Calculated properties

With r²SCAN with HSE06 band edges, we obtain for V₃Al/a-ZrO₂ (remark: a learned potential made the glass; doubtful) a Schottky barrier height for holes of 4.059 eV.

With r²SCAN+rVV10 with HSE06 band edges, we obtain for zinc tungstate (110) (P2/c) on carbon (100) (Fd3̄m) a hole barrier from ZnWO₄ into C of -2.66 eV and an electron barrier from C into ZnWO₄ of -3.62 eV.

Calculations on the a-Tm₂O₃–ML tungsten disulfide interface with dielectric-dependent PBE0 (remark: a learned potential made the glass; this method failed its lab check; 4f levels left out) yield a calculated band gap of the dielectric of 5.656 eV.

With r²SCAN+rVV10 with HSE06 band edges, we obtain for boron arsenide (111)B (F4̄3m) on RbHoS₂ (0001) (R3̄m) (remark: 4f levels left out) a hole barrier from BAs into RbHoS₂ of 0.43 eV and an electron barrier from RbHoS₂ into BAs of -0.97 eV.